Calculated properties

With DFT (PBEsol), we obtain for the (110) surface of B2 IrAl in Pm-3m (10.6 Å film) a surface energy γ of 2.10 J m-2.
With r2SCAN meta-GGA, we obtain for trigonal cadmium magnesium telluride (CdMgTe₂) in P3m1 a calculated direct band gap of 1.749 eV.